GaN(0001), with OH on three in four of the top Ga atoms and H2O on the rest by r²SCAN+rVV10 (remark: the slab has an unscreened polarization field; the surface is metastable, as it has a lower form; a thin slab's edges, which may be those of its other face) → valence band maximum relative to vacuum -6.54 eV, CBM energy relative to vacuum -3.90 eV